First-principles data

r2SCAN meta-GGA run on BC2V4 (Cmcm) finished: electron-phonon resistivity at 300 K = 63.8 μΩ·cm
r2SCAN meta-GGA run on CsCuO (I4/mmm) finished: formation energy per atom = -1.07 eV atom⁻¹